First-principles data

Compound	Space group	Case	Theory	Remark	Result
AlAsGa2Sb2	Cm	neutral point defect As_Sb (site 1 of 4), 36-atom cell, from the pure elements	SevenNet-l3i5 (machine-learned potential)	-	defect formation energy -0.39 eV
Ag2HgSr(001)	Cmcm	11.3 Å film	RPBE	-	calculated bandgap 0.00 eV
niobium digermanide (NbGe2)	I4/mmm	(001)-oriented surface, 17.0 Å film	DFT (PBE)	-	electron work function 4.13 eV
ordered NbWS3.5Se0.5	P3m1	neutral point defect Nb_i, 36-atom cell	GFN1-xTB (tight binding)	doubtful: the average over energy may be far from the value at the Fermi level itself, and can even change the other way	DOS within ~0.4 eV of EF 0.663 states/eV per atom
MgCu2-type Fe2Sc	-	point defect Mg_Sc, 1 in 8	DFT (PBEsol)	-	substitutional energy 1.13 eV
ordered AlSb0.5P0.1As0.4	P1	-	DFT (PBEsol)	-	a 7.221 Å; cell parameter along the b axis 7.222 Å; c lattice constant 11.03 Å
LaO4RbTi	I4mm	point defect N_O (5-fold site), 1 in 20	DFT (PBEsol)	-	total spin moment ms of the cell 1 μB; largest local spin magnetic moment μ_spin 0.547 μB
damiaoite (In2Pt)	-	(111)-oriented surface, 18.7 Å film	DFT (PBE)	-	average nearest-neighbor distance 2.792 Å; film thickness measured between the outermost atomic centers 16.81 Å; shortest interatomic distance d_min 2.778 Å
In5N2P3	R3m	(11-20) surface, 7.8 Å film	DFT (PBEsol)	-	specific surface energy 0.54 J/m2
Be5Sc	P6/mmm	neutral point defect N_i, 36-atom cell	DFT (r2SCAN)	-	DOS within ~0.4 eV of EF 0.223 states/eV per atom
Co3NiSi8	Pm-3m	point defect Sb_Si, 1 in 16	DFT (LDA)	-	DOS within ~0.4 eV of EF 0.229 states/eV per atom
N3NbTi2(010)	Immm	8.6 Å film	DFT (PBE)	-	average nearest-neighbor distance 2.089 Å; film thickness measured between the outermost atomic centers 6.647 Å; shortest interatomic distance d_min 2.032 Å